{"formula": "C2 adsorbed on NiAl(110) exposing both Al and Ni atoms", "xc": "rev-vdW-DF2", "shortest bond from adsorbate C to surface Al [Å]": 1.94, "shortest bond from adsorbate C to surface Ni [Å]": 2.12, "C-C bond length within the adsorbate [Å]": 1.30}
{"formula": "CH3C adsorbed on Al3Sc(111) exposing both Al and Sc atoms", "xc": "rev-vdW-DF2", "shortest bond from adsorbate C to surface Al [Å]": 1.96, "shortest bond from adsorbate C to surface Sc [Å]": 2.19, "shortest bond from adsorbate H to surface Sc [Å]": 2.17, "C-C bond length within the adsorbate [Å]": 1.50, "longest C-H bond length within the adsorbate [Å]": 1.15}
{"formula": "CH3C(CH)OH adsorbed on the (100) facet of RuAl with Al as the terminating layer", "xc": "rev-vdW-DF2", "remark": "some starts fell apart, so it may be short-lived", "shortest bond from adsorbate C to surface Al [Å]": 2.01, "shortest bond from adsorbate O to surface Al [Å]": 2.00, "longest C-H bond length within the adsorbate [Å]": 1.11, "longest C-C bond length within the adsorbate [Å]": 1.49, "C-O bond length within the adsorbate [Å]": 1.45, "O-H bond length within the adsorbate [Å]": 0.98}
{"formula": "CH2C(C)N adsorbed on Al-terminated Al3Ta(110)", "xc": "rev-vdW-DF2", "shortest bond from adsorbate C to surface Al [Å]": 1.95, "shortest bond from adsorbate C to surface Ta [Å]": 2.31, "shortest bond from adsorbate N to surface Al [Å]": 1.87, "shortest bond from adsorbate N to surface Ta [Å]": 2.36, "longest C-C bond length within the adsorbate [Å]": 1.46, "C-H bond length within the adsorbate [Å]": 1.09}
{"formula": "CH3C(CH3)N adspecies on the Al termination of CuAl2(001) (theta phase)", "xc": "rev-vdW-DF2", "shortest bond from adsorbate C to surface Al [Å]": 2.09, "shortest bond from adsorbate N to surface Al [Å]": 1.86, "C-C bond length within the adsorbate [Å]": 1.53, "C-N bond length within the adsorbate [Å]": 1.47}
{"formula": "CH3CH2CH2 adsorbed on the (110) facet of Al3Ti with Al as the terminating layer", "xc": "rev-vdW-DF2", "shortest bond from adsorbate C to surface Al [Å]": 2.03, "C-C bond length within the adsorbate [Å]": 1.53}